Computed values

At the PBE0-D3(BJ)//ωB97X-D3(BJ) level, the gas-phase dissociative ionization e⁻ + AlF2Cl → AlF2 + Cl⁺ + 2 e⁻ (remark: not checked against measurements) shows a thermochemical onset at 0 K of 17.82 eV.

At the PBE0-D3(BJ)//ωB97X-D3(BJ) level, the gas-phase dissociative electron attachment e⁻ + SiMe2(iPr) → SiMe2⁻ + iPr (remark: not checked against measurements) shows a thermochemical onset at 0 K of 1.89 eV.

At the optB88-vdW//rev-vdW-DF2 level, the reaction AlH(Me-amd)* → Al(Me-amd)* + H* on Co(0001) (Me-amd: N,N'-dimethylacetamidinate) (remark: the same calculation in rev-vdW-DF2 missed its lab check) shows an intrinsic activation energy of the surface step, from the adsorbed reactant of 0.76 eV.

According to PBE0-D3(BJ), the gas-phase reaction Bi(OtBu)3 → Bi(OH)(OtBu)2 + Me2C=CH2 has a size of the imaginary frequency along the reaction coordinate at the transition state of 1491 cm-1, a dTS(C-H), breaking bond of 1.286 Å, a dTS(O-C), breaking bond of 2.133 Å and a transition-state O-H bond length (bond being formed) of 1.348 Å.

According to r²SCAN+rVV10, the reaction tBuCOOH → O2CtBu* + H* (by O-H scission, opening one of the surface's Si-O bonds; tBuCOOH = pivalic acid) on methylated amorphous SiO2 (a model of SiOCH), with 2.8 Si-CH3 and 1.4 OH per nm² (1.45 nm² cell) (remark: one patch of a glass that a learned potential made; the slab may have a lower form) has a Bader atomic charge of the Si atom taking part in the reaction, at the transition state of 3.23 e and a Bader atomic charge of the H atom taking part in the reaction, at the transition state of 0.67 e.

At the r²SCAN+rVV10//rev-vdW-DF2 level, the elementary step SiH₂OC(CH₃)(CHC(CH₃)(O))(ads) → acac(ads) + SiH₂(ads) on the Mo(110) surface (acac: acetylacetonate) (remark: not checked against measurements) shows a reaction energy for separately adsorbed reactants and products of -0.68 eV.

At the DFT-r2SCAN level, an O atom (bonded to 2 In and 2 Zn; 1.71 Å from the defect) at an O vacancy (charge +2; the missing O was bonded to 3 In and 1 Zn; nearest metals In at 1.8 Å, Zn at 2.2 Å, In at 2.4 Å, In at 2.6 Å and Zn at 3.3 Å) in InGaZnO₄ quenched into the amorphous state at 270 K ps⁻¹ (remark: such values missed their lab check; a learned potential made the glass; includes a lasting rearrangement of the glass) shows a ¹⁷O QCC (C_Q) of 3.18 MHz and an electric field gradient asymmetry parameter of 0.68.

At the PBE0-D3(BJ) on r²SCAN+rVV10 geometries level, the reaction B-N + HF → B-F + H-N of one molecule with one B-N bond in amorphous SiBCN with 8% H (modelled as Si28B24N54C8H10) (at one 1.46 Å bond picked as typical, with the attacked B bonded to 3 N, and the leaving N to 1 B and 2 Si at angles of 81° and 83° to the bond) (remark: not checked against measurements; the glass is a bond-switching model; this glass's gap and easiest reactions may be those of defects) shows an E(pre-reaction complex) − E(empty glass) − E(free molecule) of 0.90 eV.

According to RPBE on r²SCAN geometries, a single interstitial Ta atom in a-TiSi (seeded in the largest open-volume sites and relaxed, site-averaged) (remark: not checked against measurements; a learned potential made the glass) has an E_sol vs. bulk Ta of -0.13 eV.

At the DFT-PBEsol level, vacancy-assisted diffusion of substitutional Cr on Ir sites in face-centered cubic iridium (path: the lowest for long-range travel) (remark: a rival form or path lies close; this method missed its lab check) shows a migration barrier at a hydrostatic volumetric strain of -1.5% of 2.630 eV, a migration barrier at a hydrostatic volumetric strain of +1.5% of 2.412 eV, an Em at -2% biaxial (111) in-plane strain, most favourable orientation of 2.625 eV, an Em at +2% biaxial (111) in-plane strain, most favourable orientation of 2.158 eV, a migration energy at -1% strain under uniaxial stress along [100], most favorable orientation of 2.488 eV and a migration energy at +1% strain under uniaxial stress along [100], most favorable orientation of 2.376 eV.

According to HISS, a near-interface O vacancy in interface model 2 of SiO₂ on Si(001) (1.4 Å into the Si from interface 1, total charge 0, reaction: Si-Si + HF → Si-F + H-Si) (remark: one path at one site in one model; may include a change elsewhere in the stack; not checked against measurements) has an IS energy referenced to the separated reactants, neutral site and gas-phase HF of -0.13 eV, an energy of the transition state with respect to the neutral site plus free HF of 1.63 eV and a final-state energy on the reaction path, measured from the unreacted neutral site and isolated HF of -0.54 eV.

According to PBE0-D3(BJ)//ωB97X-D3(BJ), cleavage of the SiCl₃–CF₃ bond in gas-phase Si(CF₃)Cl₃ (remark: not checked against measurements) has a bond dissociation energy at 0 K of 3.37 eV.

According to DFT-PBEsol, cubic TiN (titanium nitride) (Fm-3m) (relaxed [100] tensile loading at a fixed hydrostatic pressure of −2 GPa, stress and strain measured from equilibrium at that pressure) (remark: not checked against measurements; in r2SCAN an instability sets in before the peak) has an ideal strength in tension (first peak of the true stress vs. strain curve) of 33.9 GPa and an engineering strain corresponding to the ideal tensile strength of 15 %.

According to binary-encounter-Bethe (BEB) theory on Hartree-Fock orbitals with an ωB97M-V threshold, gaseous PtOBr (name: bromooxoplatinum) (remark: not checked against measurements; its ionization threshold is unsure; Hartree-Fock's electronic state may differ from DFT's; a ground state's spin is unsure; spin-contaminated) has a total electron-impact ionization cross section at 100 eV of 9.90 Å², a total electron-impact ionization cross section at 200 eV of 8.05 Å², a total electron-impact ionization cross section at 500 eV of 4.84 Å² and a total electron-impact ionization cross section at 1000 eV of 2.97 Å².

At the transition-state theory on optB88-vdW//r²SCAN+rVV10 (no better than guessing on published processes) level, the initial uptake of (2,4-dimethylpentadienyl)(ethylcyclopentadienyl)ruthenium with no inhibitor on clean Ru(0001) vs. SiOCH modelled as methylated a-SiO₂ with 2.8 Si-CH₃/nm² and 1.4 OH/nm² (partial pressure of the precursor: 10 Pa) (remark: r2SCAN+rVV10 missed its lab check on sticking probabilities; first steps on ideal surfaces, not a film's selectivity; one patch of a glass that a learned potential made; the slab may have a lower form; this approach missed its lab check on selectivity; uptake on Ru(0001) may be too high; uptake on SiOCH may be too low) shows a log10 of the uptake selectivity for Ru(0001) over SiOCH (ratio of rates) at 250 °C of 7.7 and a log10 of the uptake selectivity for Ru(0001) over SiOCH (ratio of rates) at 350 °C of 6.8.

According to DFT-PBEsol, the band of the twist of GeH2 bonded to two Si (mixed with the wag of GeH2 bonded to two Si; one mode per cell) at the reacting site before the step Cl* + H* → HCl(g) (with both atoms from the first of two neighbouring top atoms that aren't dimerised (SiH-Cl and GeH-H); each site atom also has an outer H) on Si(001)-(2×1) slab with the remaining surface sites passivated by hydrogen (slab model with a cell area of 2.4 nm²) (remark: not checked against measurements) has an integrated IR absorption intensity per cell, polarised along the surface normal of 0.0 km/mol.